Simulation summary

TlDySe2 (R-3m) was studied in r²SCAN+rVV10, where its V_zz at the Tl nucleus equals -6.29 ×10²¹ V/m², its Tl-site field-gradient asymmetry parameter equals 0.00, its V_zz at the Se nucleus equals 2.61 ×10²¹ V/m² and its Se-site field-gradient asymmetry parameter equals 0.00.

Within DFT-r2SCAN, RaTiF6 (R-3m) is found to have a V_zz at the F nucleus of 4.70 ×10²¹ V/m² and a F-site field-gradient asymmetry parameter of 0.58.